Simulation summary

* rhombohedral Bi$_{2}$Se$_{3}$ (space group #166), zirconium incorporated on the bismuth sublattice: r²SCAN+rVV10 Bader charge of the Zr atom in charge state +1 2.03 e
* dehydroxylated α-quartz SiO$_{2}$(0001) with a siloxane-bridge termination, gain peak (mostly the symmetric C-H stretch of CH3 bonded to N) in the infrared difference spectrum (after less before, reacting groups only, field normal to the surface, 20 cm-1 line width) of the step SiMe3(NMe2) → SiMe3* + NMe2*, 1.4 nm² surface cell: r²SCAN+rVV10 (remark: such values missed their lab check in r2SCAN+rVV10; the product may have lower forms) harmonic vibrational wavenumber ν̃ 2981 1/cm
* t-Hf$_{0.75}$Zr$_{0.25}$O$_{2}$:Mg (P42/nmc) with 6.25% Mg on the cation sublattice and 3.12% charge-compensating V_O on the O sublattice, zero external stress, random alloy modelled by one Hf$_{23}$Zr$_{7}$Mg$_{2}$O$_{62}$ SQS: LDA (remark: not checked against measurements; the tetragonal cell is distorted, and is tetragonal only on average) direction-averaged optical permittivity 5.10
* monoclinic HfO2 (space group P21/c), Nb on Hf's site next to a vacancy of O, charge +2, spin 1/2, on the O site with 3 Hf at a mean 2.08 Å, about C1 symmetry: DD-PBE0 on HSE06 geometries total spin population on the Hf atoms 0.17 electrons, total spin population on the Nb atoms 0.54 electrons, total spin population on the O atoms 0.28 electrons
* uncovered Mo(110) substrate, one impact of a neutral 50 eV Ar atom, impact along the surface normal, aimed at 0.1 Å from the centre of the broadest gap between the top-lying atoms, b = 1.56 Å and b = 1.72 Å relative to two top Mo atoms, slab at 0 K: r²SCAN molecular dynamics (remark: not checked against measurements; a longer run might end differently; one trajectory, not a mean) number of ruptured slab bonds left unhealed between the remaining atoms after relaxation 9, post-relaxation number of new bonds between the remaining slab atoms 3
* wurtzite ZnO (space group P63mc), As on O's site, neutral, 1 unpaired electron: HSE06 (partly with r²SCAN force constants) + T-matrix (remark: not checked against measurements; leaves out scattering by the defect's spin or reorientation) lowest resonant phonon-scattering frequency, sharp or broad, from the scattering phase shifts 1.9 THz
* CF2O adsorbed on Pt(111): detailed balance with unit sticking on r²SCAN+rVV10//rev-vdW-DF2 (remark: the same calculation in rev-vdW-DF2 missed its lab check on binding energies) log10 of the rate constant for desorption in s⁻¹ at 200 °C 12.1, log10 of the rate constant for desorption in s⁻¹ at 300 °C 12.4, log10 of the rate constant for desorption in s⁻¹ at 400 °C 12.7
* elementary step SiHBr$_{3}$* → SiHBr$_{2}$* + Br* on the Si-terminated ZrSi$_{2}$(021) surface, axes c < a < b: optB88-vdW//rev-vdW-DF2 (remark: the same calculation in rev-vdW-DF2 missed its lab check; the saddle is mainly another motion than the bond's breaking) activation energy (E$_{a}$) relative to the adsorbed reactant state 0.19 eV, saddle-point energy with respect to the gaseous reactant -0.40 eV
* reaction of TaH$_{3}$I$_{2}$ with H$_{2}$ to form TaH$_{4}$I and HI in the gas phase: ωB97X-D3(BJ) ΔS$_{r}$(T = 298 K, P = 1 bar) 23.0 J/(mol K), zero-point vibrational energy contribution to the heat of reaction -0.6 kJ mol⁻¹
* pristine MgO (100) facet, Cl atom (in Cl3Si; bonded to Si; Cl-Si 2.03 Å; one of 2 alike) of the adsorbed product of the step Si2Cl6 → SiCl3* + SiCl3* (SiCl3 = trichlorosilyl), adsorbate coverage of 0.71 per nm²: HSE06 ΔSCF on r²SCAN+rVV10 geometries (remark: its lab check passed, but had no case like this; the product may have lower forms) Cl 2p3/2 BE (vs. E$_{vac}$ of the adsorbate-free surface, one-point calibration to experiment) 204.92 eV
* breaking of the Si-O bond in a cluster model of SiO$_{2}$, Si(OH)$_{3}$-OSi(OH)$_{2}$F, on reaction with HF in the aqueous phase, microsolvated by 3 extra waters, 1 mol/L etchant, associative route: ωB97M-V/C-PCM//B3LYP-D4 (remark: this method missed its lab check; the change with temperature is unreliable) common logarithm of the transition-state theory (TST) rate per bond per second in 1 molar etchant at 80 °C 2.7
* iridium silicide (IrSi) (space group #62), Cl$_\text{i}$ migration, direction of minimum diffusion coefficient: [100]: r²SCAN + harmonic transition-state theory (remark: not checked against measurements; the small cell strains the interstitial, raising its energy; the small cell strains the saddle, raising its energy; most of the impurity would be trapped at vacancies, so a measured diffusivity would be lower) log₁₀ D (D in m²/s) at 100 °C -23.7, log₁₀ D (D in m²/s) at 400 °C -16.0, log₁₀ D (D in m²/s) at 800 °C -12.6, diffusion E$_{a}$ (local Arrhenius slope, 400 °C) 1.25 eV, log₁₀[D₀/(m² s⁻¹)] at 400 °C -6.7
* reaction Ru(chd)(CO)3* → Ru(CO)3* + chd* on Al-terminated RuAl(100) precovered with 14.9 Al per nm², 1.61 nm² cell, chd: 1,3-cyclohexadiene: optB88-vdW//rev-vdW-DF2 (remark: the same calculation in rev-vdW-DF2 missed its lab check on clean surfaces' barriers; the surface itself rearranges; the layer is metastable; DFT didn't follow the whole path) activation energy (E$_{a}$) relative to the adsorbed reactant state 0.35 eV
* Zn$_{2}$SnO$_{4}$ (P$_{4122}$) doped with 1.5×10^21 cm^-3 Hf on Zn sites (6.25% substitution), neutral dopant in a periodic supercell, site coordinated by 6 O, undoped r2SCAN lattice parameters, site symmetry 2, without SOC: r²SCAN (remark: the same calculation in HSE06 missed its lab check; another form is close in energy, and other methods may prefer it) calculated change in E$_{g}$ with doping (host-like valence edge to host-like conduction edge) 0.001 eV
* Hf-site Ge near the a-HfO$_{2}$/a-SiO$_{2}$ interface, interface 2, depth 0.1 Å into a-HfO$_{2}$, 7 oxygen neighbors: HSE06 (remark: one site in one model) spin-only total magnetic moment of the supercell, charge state +1 1 μ_B, nearest-neighbor distance of the Ge atom, to O, charge state +1 1.725 angstrom, IAO charge of the Ge atom, charge state +1 1.64 e, Hirshfeld spin population of the most spin-polarized atom, O, charge state +1 0.56 μ_B
* bare Ru(0001), band of the torsion of CH3 bonded to N (6 modes per cell) at the reacting site after the step Ti(NMe2)4 → Ti(NMe2)3* + NMe2*, 1.0 nm² cell: r²SCAN+rVV10 (remark: the product may have lower forms) relative contribution of the named vibration to the band 46 %
* metal-insulator-metal stack (amorphous Al$_{2}$O$_{3}$, TiN(001) electrodes), Al atom (bonded to 1 N at 1.81 Å and 3 O at 1.81 to 1.84 Å; bonded to the added N; 3.6 Å into the amorphous Al2O3 from the electrode's outer plane) at N on O's site (2.1 Å into the amorphous Al2O3 from the electrode's outer plane) in a stack: LAK ΔSCF on r²SCAN geometries (remark: atoms' shifts narrowly missed their lab check; one small model of the interface; the stack has a lower, rebuilt form; the shift's zero is unsure by a few tenths of an eV; the frozen core made Al's shifts 12% off in test molecules) Al 2p XPS chemical shift from the mean binding energy 3–5.5 Å from the metal electrode in defect-free amorphous Al$_{2}$O$_{3}$ -0.70 eV
* HF/hydroxylated m-ZrO$_{2}$(001), θ(HF) = 7.5 nm⁻², bridging OH before adsorption 7.5 nm⁻², 1.07 nm² supercell: r²SCAN+rVV10 (remark: a rebuilt layer, which a real surface needn't reach) vacuum-referenced VBM of the slab's upper half -7.00 eV, vacuum-referenced CBM projected on the upper half of the slab -2.60 eV
* SiO$_{2}$/4H-SiC(1$\bar{1}$00), O atom (bonded to 2 Si at 1.63 to 1.65 Å with an angle of 123°; 3.4 Å from the defect's centre; 0.3 Å into the amorphous SiO2 from the interface) at interstitial H (charge 0; spin moment 1 μB; 0.1 Å into the 4H-SiC from the interface) in a stack: HSE06 ΔSCF (remark: atoms' shifts narrowly missed their lab check; one small model of the interface; the mean of any spin-split line) ΔE$_{B}$(O 1s) referenced to the average line position inside the a-SiO$_{2}$ layer without the defect -0.66 eV
* palladium silicide (Pd$_{2}$Si) (space group #189), vacancy-mediated iridium diffusion, Pd sublattice, paired with V_Pd, rich limits at the elemental references or the onset of spontaneous vacancy formation, other compounds not considered: PBEsol on r²SCAN geometries (remark: the same calculation in r2SCAN missed its lab check; diffusion in real samples may be far faster) activation energy of diffusion with equilibrium vacancies, Pd-rich 3.07 eV, activation energy of diffusion with equilibrium vacancies, Si-rich 1.93 eV
* BN (space group F-43m), Be on B's site next to Be on B's site, charge 0, atom: N with 3 B at 1.52 to 1.54 Å and 1 Be at 1.62 Å, 1.6 Å from the defect: r²SCAN (remark: the ground state's spin is unsure) net Bader charge on N in the ground state -2.23 e, Bader charge difference Δq of N (defective minus pristine crystal) -0.04 e
* InP (space group F-43m), interstitial Cu at the In core of the Lomer edge dislocation, Burgers vector 1/2⟨110⟩, line along ⟨110⟩, glide plane (001), core structure: 5/7 ring, one defect per 16.7 Å of line: HSE06 on r²SCAN geometries (remark: the same calculation in r2SCAN missed its lab check in Si; includes the potential of a charged line, which depends on the cell; the crystal between the cell's cores is strongly sheared) E$_{b}$ to the dislocation (q = +1, E$_{b}$ > 0 attractive) 0.61 eV
* penetration of atomic fluorine into the aluminum-terminated (100) surface of NiAl, weakest-bound of 7 F adatoms per supercell (10.6 atoms/nm²), from its preferred subsurface site in the top 2.15 Å to its preferred site 2.15 to 4.3 Å below the surface, others still adsorbed: RPBE on rescaled rev-vdW-DF2 geometries (remark: not checked against measurements; run without spin, though it may be magnetic; not the effective barrier, as the route passes a lower minimum that would trap the atom) energy of the saddle point relative to the starting site, without zero-point energy 2.61 eV
* CoCl adsorbed on Al/Co-terminated CoAl(110) precovered with 6.6 Cl per nm², 0.91 nm² cell: rev-vdW-DF2 (remark: this method missed its lab check on clean surfaces; the program warned about an electronic state) weakening of adsorption relative to the clean surface (positive if weaker) 0.89 eV